Calculated properties

r2SCAN meta-GGA gives an O atom (of a hydroxyl; neighbours Ga at 1.92 Å (which has 5 O), Ga at 2.06 Å (5 O); H at 0.979 Å; 0.98 Å from the defect) at interstitial H (charge -1; as a hydroxyl; nearest metals Ga at 2.4 Å, Ga at 2.6 Å, Zn at 2.9 Å, In at 2.9 Å and Zn at 3.0 Å) in amorphous InGaZnO4 (remark: such values missed their lab check; a learned potential made the glass; it may ionize in a larger cell; metals trap two of the electrons, and in HSE06 such forms are almost never as stable as charge +1; includes a lasting rearrangement of the glass) a quadrupole coupling C_Q of ¹⁷O of 7.16 MHz and a field-gradient asymmetry η of 0.72.